compound & symmetry & method & result \\
\hline
VNiZn₂ & P4mm, tetragonal & r²SCAN & resistivity × MFP, worst axis 25.2 ×10⁻¹⁶ Ω m² \\
Sc₂MgPd & P4/mmm, tetragonal & r²SCAN & resistivity × MFP, worst axis 17.0 ×10⁻¹⁶ Ω m² \\
iron tetrafluoride & P2₁/c, monoclinic & r2SCAN+U+rVV10 & ⟨V_Bader⟩(Fe) 6.4 Å3; ⟨V_Bader⟩(F) 13.2 Å3 \\
rubidium carbodiimide & C2/m, monoclinic & r2SCAN with spin–orbit coupling & r2SCAN+SOC band gap 3.46 eV \\
BaLa₇Mg₅Nb₃O₂₄ & P1, triclinic & r²SCAN & ⟨V_Bader⟩(Ba) 20.8 Å3; ⟨V_Bader⟩(La) 18.1 Å3; ⟨V_Bader⟩(Mg) 4.4 Å3; ⟨V_Bader⟩(Nb) 8.6 Å3; ⟨V_Bader⟩(O) 13.1 Å3 \\
Sr₂Pd₄Ga₃Al & P4̄m2, tetragonal & r²SCAN & imaginary part of the interband dielectric function at 0.5 eV 102; imaginary part of the interband dielectric function at 0.75 eV 63; imaginary part of the interband dielectric function at 1 eV 33; imaginary part of the interband dielectric function at 1.25 eV 23; imaginary part of the interband dielectric function at 1.5 eV 18; imaginary part of the interband dielectric function at 2 eV 10 \\
In₅S₇ & C2/m, monoclinic & r²SCAN & imaginary part of the interband dielectric function at 3 eV 3.7; imaginary part of the interband dielectric function at 5 eV 9.5 \\
Co₃GeSb₅ & P2/m, monoclinic & r²SCAN & volume per atom 19.4 Å³/atom \\